With DFT (PBEsol), we obtain for Na substituting for Co in Co2B (I4/mcm) (1 in 16) a DOS near EF (about ±0.4 eV) of 0.987 states/eV per atom, a near-EF spin polarization of -43.51 %, a cell spin magnetic moment of 12.73 μ_B and a maximum local spin moment of 1.219 μ_B. With MACE-MPA-0 (machine-learned potential), we obtain for rhombohedral Mg5Bi (10-10) (R32) (9.6 Å thick film) a surface energy per unit area of 0.51 J m-2.